Simulation summary

Task: estimate the rev-vdW-DF2 result for subsurface interstitial S under the Al-terminated γ-TiAl(110) surface (indices of the four-atom cell, 1.5 S atoms/nm², most stable site up to 2.15 Å deep) (remark: metastable, as a structure with a displaced host atom lies lower).
Answer: lowest of the three vibrational frequencies of S (host atoms fixed) 307 1/cm, second lowest of the three S normal-mode frequencies in a rigid host 387 1/cm and vibrational wavenumber of S in the frozen host (highest of its three modes) 429 1/cm